Q: What does rev-vdW-DF2 give for the band of the Si-N stretch of NH2 bonded to Si (3 modes per cell) on β-Si3N4(10-10) with surface densities of 4.5 nm⁻² for NH2 and 4.5 nm⁻² for NH (supercell cross-section 1.3 nm²) (remark: not checked against measurements)?
A: The infrared intensity (per cell, field normal to the surface) is 190 km/mol.

Q: What does rev-vdW-DF2 give for the band of the O-H stretch of OH bonded to Hf and Ta (one mode per cell) at the reacting site after the step Ta-O-H* + HfCl4 → Ta-O-HfCl3* + HCl (earlier: TaCl5 binds at O-H and loses Cl as HCl, then H2O replaces the grafted group's Cl with OH, releasing HCl (four times)) on OH-terminated α-cristobalite SiO2(101) with 4.9 single Si-OH groups per nm² (supercell cross-section 1.6 nm²) (remark: not checked against measurements; the product may have lower forms)?
A: The infrared intensity (per cell, field normal to the surface) is 9.6 km/mol.

Task: estimate the r2SCAN+rVV10 result for the band of the wag of CH2 bonded to C and three Mo (one mode per cell) at the reacting site before the step Et* → CH2=CH2* + H* (earlier: Et is adsorbed alone) on bare Mo(110) surface (supercell cross-section 1.1 nm²) (remark: not checked against measurements).
Answer: infrared intensity (per cell, field normal to the surface) 1.7 km/mol

Q: What does PBEsol give for the band of the Si-Si stretch of SiH2 bonded to Cl and Si (mixed with the motion of the slab's own bonds; one mode per cell) at the reacting site after the step SiH2Cl2(g) → SiH2Cl* + Cl* (at two neighbouring top atoms (bare Si and bare Si)) on otherwise hydrogen-covered silicon (111) face (supercell cross-section 1.2 nm²) (remark: not checked against measurements; the product may have lower forms; less sure, as it couples to atoms that were held; rough, from few k-points)?
A: The infrared intensity (per cell, summed over both in-plane directions) is 3.1 km/mol.

Task: estimate the PBEsol result for the band of the scissor of CH2 bonded to C and Ru (mixed with the antisymmetric deformation of CH3 bonded to Pt; C-C stretch of CH2 bonded to C and Ru; one mode per cell) at the reacting site after the step Pt(MeCp)Me3 → C9H15Pt* + H* (Pt(MeCp)Me3 dissociates at a C-H bond of the ring's methyl) on bare Ru(0001) surface (supercell cross-section 1.0 nm²) (remark: not checked against measurements; the product may have lower forms).
Answer: infrared intensity (per cell, field normal to the surface) 0.9 km/mol